First-principles data

When Ta2O5 (space group Pmmn) is calculated with r2SCAN, the net moment is 0.00 μB/atom.

We ran r2SCAN, for the best-conducting or the mean polarisation on LiPt3B (space group P-62m) (remark: above a zero of ε1 at 4.66 eV that is too damped to count) and found that its energy of the lowest plasmon for the best-conducting or the mean polarisation is 15.81 eV.